Within r²SCAN, Au migration by the vacancy mechanism in Pd2Si [P-62m] (on Pd's site, paired with a vacancy of Pd) (remark: not checked against measurements; activation energies built on it missed their lab check) is found to have an activation energy for migration in the [001] direction of 1.04 eV, an upper bound on the migration barrier for three-dimensional diffusion of 1.10 eV and a highest saddle-point energy for solute jumps, relative to the most stable solute–vacancy pair of 0.79 eV.

Within r2SCAN+rVV10, a loss peak (mostly the antisymmetric N-H stretch of weakly hydrogen-bonded NH2 bonded to Al) in the infrared difference spectrum (after less before, reacting groups only, field normal to the surface, 20 cm-1 line width) of the step N-H* + HfCl4 → N-HfCl3* + HCl on AlN(10-10) passivated with one NH2 group on every outermost Al and one H atom on every outermost N (0.9 nm² cell) (remark: not checked against measurements; noisy force constants; the product may have lower forms) is found to have an IR int. loss (normalized per cell, height-matched single line) of 1.0 km/mol.

diffusion of Ru along the fcc Cu Σ5 (210)[001] symmetric tilt GB was studied in r²SCAN (remark: this method missed its lab check), where its energy change on segregation from the lowest-energy site in bulk Cu (negative if energetically favourable) equals -0.08 eV.

Si diffusion along the Σ5 (210)[001] symmetric tilt grain boundary in bcc Mo was studied in GGA-PBEsol (remark: the same calculation in r2SCAN missed its lab check; may depend on the cell's width), where its Em of the Si interstitial/interstitialcy along [1-20] equals 2.16 eV.

An N atom (bonded to 2 C and Ti; one of 2 alike) of intact adsorbed Ti(NMe2)4 on pristine (001) facet of C54-type TiSi2 (coverage 0.64 per nm²) was studied in PBEsol ΔSCF on r2SCAN+rVV10 geometries (remark: not checked against measurements; the thin slab distorts; the surface is metastable, as it has a lower form; partly dissociated, with a bond stretched by over 18%), where its N 1s binding energy shift with respect to N bound to 2 C and one Ti in gas-phase TDMAT (work function of the adsorbate-free surface added) equals -1.10 eV.

Within HSE06-D3(BJ)//r2SCAN+rVV10, the reaction Y(CO)* + 3 F* → Y vacancy + YF3(CO)(g) at a top Y atom (originally bonded to 3 O and 3 F) on fluorinated bixbyite Y2O3(111), with 3.1 F per nm² (1.94 nm² cell) (remark: not checked against measurements; a state may be metastable) is found to have a desorption energy (E_des) of the etch product of 8.24 eV.

An O atom (bonded to 3 In and 1 Zn at 2.07 to 2.27 Å) in amorphous In-Zn oxide (In:Zn = 5:1) (defect-free, quenched sample 3) was studied in r²SCAN (remark: such values missed their lab check; a learned potential made the glass), where its ¹⁷O quadrupole coupling constant (C_Q) equals 2.56 MHz and its EFG tensor asymmetry equals 0.85.

Vacancy-mediated migration of Hf in TaSi2 [#180] (on Ta's site, paired with a vacancy of Ta) was studied in PBEsol on r2SCAN geometries (remark: not checked against measurements; an upper bound; activation energies built on it missed their lab check), where its activation energy for migration in the [001] direction equals 5.69 eV, its upper bound on the migration barrier for three-dimensional diffusion equals 5.70 eV and its highest saddle-point energy for solute jumps, relative to the most stable solute–vacancy pair equals 4.90 eV.

Within PBEsol on r2SCAN geometries, an extra Sb atom in amorphous Pd80Si20 (relaxed from the largest voids, mean over sites) (remark: not checked against measurements; a learned potential made the glass) is found to have an insertion energy relative to bulk Sb of -0.41 eV and an E_sol at the saddle point of the easiest hop, referenced to bulk Sb of 0.64 eV.

Within r²SCAN, a Zn atom (bonded to 4 O; 2.32 Å from the defect) at interstitial H (charge +1; as a hydroxyl; nearest metals Zn at 2.3 Å, Zn at 2.5 Å, Zn at 2.5 Å, In at 2.6 Å and Zn at 2.7 Å) in amorphous ternary oxide containing indium and zinc in a mole ratio of 1 to 2 (remark: such values missed their lab check; a learned potential made the glass) is found to have a ⁶⁷Zn quadrupolar coupling constant C_Q of -14.3 MHz and an EFG tensor asymmetry of 0.31.

H2 dissociation (H2* → 2 H*) on Ru(0001) with 3.9 preadsorbed C2H5 per nm² (1.02 nm² cell) was studied in optB88-vdW//rev-vdW-DF2 (remark: the same calculation in rev-vdW-DF2 missed its lab check on clean surfaces' barriers; any barrier to entering the layer is left out), where its apparent activation energy relative to the gas-phase reactant equals -0.23 eV.

Within one-shot HSE06 on r2SCAN+rVV10 orbitals and geometries, a free-standing (-111) film of 6 cation layers cut from monoclinic (P21/c) ZrO2 (bare, doped with 1 Ta for Zr and 1 N for O per 44 Å² cell, dopants in the outermost cation layer) (remark: not checked against measurements; the k-mesh can miss a band edge) is found to have an ionization potential (IP) at the face nearest the dopants of 7.39 eV, an ionisation potential of the surface furthest from the dopants of 7.59 eV, a dopant-side electron affinity of 2.37 eV, an electron affinity of the far surface of 2.57 eV and a computed Eg (counting any surface states) of 5.02 eV.

Within HSE06-D3(BJ)//r2SCAN+rVV10, the etch step *TiF2 + *O + HF(g) + H2O(g) → *TiF2-F + *O-H + H2O(g), where F is shared with Ti (HF splitting its H-F bond over TiF2 and O, with H2O as the proton's relay) on fluorinated anatase TiO2(101), with 5.2 terminal F and 5.2 bridging F per nm² (1.16 nm² cell) (remark: not checked against measurements) is found to have a co-adsorption energy of both molecules before reaction (negative if bound) of -0.67 eV and a reaction energy from the separated reactants to the separated products of 0.75 eV.

Within HSE06 ΔSCF on r2SCAN+rVV10 geometries, a surface Hf atom (bonded to 4 O, and to O of the adsorbate; 0.8 Å below the adsorbate-free surface's top heavy atom) beside intact adsorbed CO on clean m-HfO2(001) (coverage 0.95 per nm²) (remark: its lab check passed, but had no case like this; the surface is metastable, as it has a lower form; a bond of the surface opens; less sure for a transition metal in a compound) is found to have a Hf 4f7/2 binding energy shift relative to the substrate peak of 0.10 eV.

Within PBEsol with a finer k-mesh on r2SCAN+rVV10 geometries, a short-circuited TiN(111)/Al0.67Sc0.33N(0001)/TiN(111) capacitor with a wurtzite film and Ti-terminated electrodes (8 cation planes thick, ordered alloy with zigzag chains of the rarer cation, rock-salt TiN strained to fit the film, abrupt single-domain model, polarized from bottom to top, with one N vacancy in the layer of cation plane 5 from the bottom, one per 55 Å², neutral cell) (remark: not checked against measurements; the electrode is strained by up to 5.6%) is found to have a formation energy of a vacancy with respect to N2 at 0 K, without correction of 4.34 eV.

Within PBEsol on HSE06 geometries, a defect pair of As substituting for N and Ca substituting for Ga in GaN (charge 0, spin 1/2, about C3v symmetry) is found to have a net unpaired spin on all arsenic atoms combined of 0.49 electrons, a net unpaired spin on all calcium atoms combined of 0.08 electrons, a net unpaired spin on all gallium atoms combined of 0.06 electrons and a net unpaired spin on all nitrogen atoms combined of 0.37 electrons.

Within DD-PBE0 on HSE06 geometries, Pt substituting for Zr in baddeleyite (ZrO2) (charge -1, spin 1/2, about C1 symmetry, nucleus: Pt with 6 O at 1.98 to 2.29 Å, part of the defect and with the most spin) (remark: this charge is never the stable one) is found to have a Voronoi spin population of the atom of 0.653 electrons.

the reaction CH3CH2OH* → CH2CH2OH* + H* on Ir(111) precovered with 1.9 hfac per nm² (1.61 nm² cell, hfac: hexafluoroacetylacetonate) was studied in RPBE//rev-vdW-DF2 (remark: any barrier to entering the layer is left out), where its apparent activation energy relative to the gas-phase reactant equals 1.30 eV.

Within PBE0-D3(BJ)/SMD//B3LYP-D4, the aqueous AlF2(H2O)-NHAl(OH)2(H2O) + OH⁻ reaction (Al–N cleavage, AlN cluster model) (3 further explicit waters, etchant at 1 mol/L, hydrolysis) (remark: this method missed its lab check; the change with temperature is unreliable; the metal has fewer neighbors than in many solids, so may react far more easily than its film; the metal may hold too few waters; ωB97M-V's barriers on metals are below measured ones; forms with a further bridge, which can be much lower, were left out) is found to have a decadic logarithm of the Eyring–Polanyi rate per bond in s⁻¹ at 80 °C with etchant at 1 mol dm⁻³ of 7.4.

Within r²SCAN, an O atom (bonded to 3 In and 1 Zn; 3.99 Å from the defect) at interstitial H (charge -1; as H on metal; nearest metals In at 1.9 Å, In at 2.0 Å, In at 2.2 Å, In at 3.0 Å and Zn at 3.3 Å) in amorphous In-Zn oxide (In:Zn = 2:1) (remark: not checked against measurements; a learned potential made the glass; usually not the lowest form at this charge; includes a lasting rearrangement of the glass; without the cell's charged background, about 0.2 eV higher per unit of positive charge; with the core hole its sign may differ) is found to have an O 1s BE shift (initial state only) vs. mean O BE of the defect-free film of -0.36 eV and an initial-state ΔBE(O 1s) vs. the same atom without the defect of 0.14 eV.

Within r2SCAN+rVV10 on r2SCAN geometries, interstitial Ni in amorphous Ta3N5 (charge 0, mean over cells' lowest sites) (remark: not checked against measurements; a learned potential made the glass; charge or spin leaves the guest in some cells; an electronic state is unsure) is found to have an insertion energy relative to bulk Ni of -0.14 eV and a solution energy relative to a free nickel atom of -4.98 eV.

Within HSE06 ΔSCF on r2SCAN geometries, a Zn atom (neighbours O at 1.96, 2.00 and 2.04 Å; H at 1.59 Å; nearest metal Zn at 2.72 Å; 1.59 Å from the defect) at an O vacancy with one H 3.5 Å away (charge -1; as H on metal; the missing O was bonded to 1 In and 3 Zn; the metals nearest to the vacant site are In at 1.6 Å, Zn at 1.9 Å, Zn at 2.6 Å, Zn at 2.6 Å and Zn at 3.0 Å) in amorphous ternary oxide containing indium and zinc in a mole ratio of 1 to 5 (remark: not checked against measurements; a learned potential made the glass; metals trap two of the electrons, and in HSE06 such forms are almost never as stable as charge +1; includes a lasting rearrangement of the glass; without the cell's charged background, about 0.2 eV higher per unit of positive charge) is found to have a Zn 2p XPS binding energy shift vs. the mean over Zn atoms in the defect-free film of 0.07 eV.

Rh(acac)(CO)2* → Rh(acac)(CO)* + CO* on Rh(111) with 5.1 C2H5 nm⁻² preadsorbed (1.57 nm² cell, acac: acetylacetonate) was studied in harmonic transition-state theory on rev-vdW-DF2 (remark: this method missed its lab check on clean surfaces' barriers; may be too fast, as any rise to the separated fragments isn't counted), where its decadic logarithm of the forward rate coefficient in s⁻¹ at 200 °C equals 10.0, its decadic logarithm of the forward rate coefficient in s⁻¹ at 300 °C equals 10.6, its decadic logarithm of the forward rate coefficient in s⁻¹ at 400 °C equals 10.9 and its common logarithm of the reaction probability per surface collision from the gas phase at 300 °C, layer blocking not included equals 0.0.

Within G0W0@ωB97X-D3(BJ)//ωB97X-D3(BJ), gaseous MoMe(CO) (name: carbonyl(methyl)molybdenum) (remark: not checked against measurements) is found to have a binding energy of occupied level 1, counted from the highest, with levels of like energy grouped of 7.9 eV, a binding energy of occupied level 2, counted from the highest, with levels of like energy grouped of 8.6 eV, a binding energy of occupied level 3, counted from the highest, with levels of like energy grouped of 8.8 eV, a binding energy of occupied level 4, counted from the highest, with levels of like energy grouped of 8.9 eV, a binding energy of occupied level 5, counted from the highest, with levels of like energy grouped of 9.4 eV and a binding energy of occupied level 6, counted from the highest, with levels of like energy grouped of 12.9 eV.